Computed values

| formula | case | functional | remark | result |
|---|---|---|---|---|
| OH-terminated SiO₂(101) (α-cristobalite, single silanols, 4.9 OH nm⁻²) | etch step (*O)SiF3 + HCl(g) → *OH + SiClF3(g) (HCl breaking the last Si-O back bond), 1.63 nm² cell | r2SCAN+rVV10 | - | r(O–H) (newly formed bond, product) 0.97 Å |
| RuO₄ on bare tetragonal rutile SnO₂(110) | coverage 0.78 per nm², intact | ωB97M-V//r2SCAN+rVV10 | not checked against measurements; depends on the slab's thickness | adsorption energy, defined as E(adsorbate/surface) − E(surface) − E(free adsorbate) -1.09 eV |